Computed values

When the aqueous conversion of [In(C2H8N2)(OH)(H2O)3]²⁺ (octahedral, singlet, ligand bound by 2 amine N) to [In(C2H8N2)(OH)(H2O)2]²⁺ (trigonal bipyramidal, singlet, ligand bound by 2 amine N) (balanced by liquid water; ligand, in any protonation state: ethylenediamine) is calculated with r²SCAN-D4/SMD//B3LYP-D4 with no outer waters (remark: not checked against measurements), the change in standard Gibbs free energy at 25 °C is 24.1 kJ/mol. We ran ωB97M-V/SMD//B3LYP-D4 with no outer waters on the aqueous conversion of [Ru(C6H6NO6)(H2O)2] (octahedral, doublet, ligand bound by 1 amine N and 3 carboxyl O) to [Ru(C6H7NO6)(OH)(H2O)2] (octahedral, doublet, ligand bound by 1 amine N and 2 carboxyl O, protonated at carboxyl O) (balanced by liquid water; ligand, in any protonation state: nitrilotriacetate) (remark: not checked against measurements) and found that its change in standard Gibbs free energy at 25 °C is 27.2 kJ/mol. We ran r²SCAN-D4/SMD//B3LYP-D4 with no outer waters on the aqueous conversion of [CoCl4(H2O)2]⁻ (octahedral, singlet) to [CoCl4(H2O)]⁻ (trigonal bipyramidal, quintet) (balanced with H2O(l)) (remark: not checked against measurements; a closed shell was kept, though an open one is lower; a structure keeps a stray imaginary mode) and found that its change in standard Gibbs free energy at 25 °C is -14.5 kJ/mol. We ran LC-ωPBE-D3(BJ)/SMD//B3LYP-D4 with no outer waters on the aqueous conversion of [Co(C2H4NO2)(OH)(H2O)3] (octahedral, quartet, ligand bound by 1 amine N and 1 carboxyl O) to [Co(C2H4NO2)(OH)(H2O)2] (trigonal bipyramidal, quartet, ligand bound by 1 amine N and 1 carboxyl O) (balanced by liquid water; ligand, in any protonation state: glycinate) (remark: not checked against measurements) and found that its change in standard Gibbs free energy at 25 °C is -6.8 kJ/mol. We ran LC-ωPBE-D3(BJ)/SMD//B3LYP-D4 with no outer waters on the aqueous conversion of [Ge(C6H4O2)2(H2O)2] (octahedral, singlet, ligand bound by 4 phenolic O) to [Ge(C6H4O2)(C6H5O2)(OH)(H2O)2] (octahedral, singlet, ligand bound by 3 phenolic O, protonated at phenolic O) (balanced by liquid water; ligand, in any protonation state: catecholate) (remark: not checked against measurements) and found that its change in standard Gibbs free energy at 25 °C is 20.6 kJ/mol. We ran PBE0-D3(BJ)/SMD//B3LYP-D4 with no outer waters on the aqueous conversion of [Ru(C7H3NO4)(H2O)3]⁺ (distorted octahedral, doublet, ligand bound by 2 carboxyl O and 1 ring N) to [Ru(C7H3NO4)(H2O)4]⁺ (octahedral, doublet, ligand bound by 1 carboxyl O and 1 ring N) (balanced by liquid water; ligand, in any protonation state: dipicolinate) (remark: not checked against measurements) and found that its change in standard Gibbs free energy at 25 °C is 30.1 kJ/mol. When the aqueous conversion of [Y(NH2OH)(H2O)7]³⁺ (square antiprismatic, singlet, ligand bound by 1 O on N, protonated at amine N) to [Y(NH2OH)(H2O)6]³⁺ (capped octahedral, singlet, ligand bound by 1 O on N, protonated at amine N) (balanced by liquid water; ligand, in any protonation state: hydroxylamine) is calculated with r²SCAN-D4/SMD//B3LYP-D4 with no outer waters (remark: not checked against measurements), the change in standard Gibbs free energy at 25 °C is 8.5 kJ/mol. When the aqueous conversion of [TaO(C2HO4)(C2O4)(H2O)2] (pentagonal bipyramidal, singlet, ligand bound by 4 carboxyl O, protonated at carboxyl O) to [Ta(C2O4)2(OH)(H2O)2] (pentagonal bipyramidal, singlet, ligand bound by 4 carboxyl O) (balanced by liquid water; ligand, in any protonation state: oxalate) is calculated with LC-ωPBE-D3(BJ)/SMD//B3LYP-D4 with no outer waters (remark: not checked against measurements), the change in standard Gibbs free energy at 25 °C is -7.7 kJ/mol. When the aqueous conversion of [W(OH)5(H2O)]⁻ (distorted octahedral, triplet) to [W(OH)5]⁻ (trigonal bipyramidal, triplet) (balanced with H2O(l)) is calculated with r²SCAN-D4/SMD//B3LYP-D4 with no outer waters (remark: not checked against measurements), the change in standard Gibbs free energy at 25 °C is -5.8 kJ/mol. When the process [AlF3(H2O)3](aq) → [AlF3(H2O)2](aq) (octahedral singlet to trigonal bipyramidal singlet) (balanced with H2O(l)) is calculated with r²SCAN-D4/SMD//B3LYP-D4 with no outer waters (remark: not checked against measurements), the change in standard Gibbs free energy at 25 °C is 4.2 kJ/mol. When the aqueous conversion of [Zn(C6H4O2)(OH)(H2O)]⁻ (distorted tetrahedral, singlet, ligand bound by 2 phenolic O) to [Zn(C6H4O2)(OH)]⁻ (trigonal planar, singlet, ligand bound by 2 phenolic O) (balanced by liquid water; ligand, in any protonation state: catecholate) is calculated with r²SCAN-D4/SMD//B3LYP-D4 with no outer waters (remark: not checked against measurements), the change in standard Gibbs free energy at 25 °C is 15.6 kJ/mol. When the aqueous conversion of [Cu(CH4N2O)(H2O)2]⁺ (T-shaped, singlet, ligand bound by 1 carbonyl O) to [Cu(CH4N2O)(H2O)3]⁺ (tetrahedral, singlet, ligand bound by 1 carbonyl O) (balanced by liquid water; ligand, in any protonation state: urea) is calculated with ωB97M-V/SMD//B3LYP-D4 with 12 explicit outer waters and a learned potential's vibrations (remark: not checked against measurements; unsure by about 10 kJ/mol), the change in standard Gibbs free energy at 25 °C is 6.0 kJ/mol.